First-principles data

r2SCAN + SOC gives SnRbSeS2 (P-1, #2) a r2SCAN band gap with spin-orbit coupling of 1.45 eV.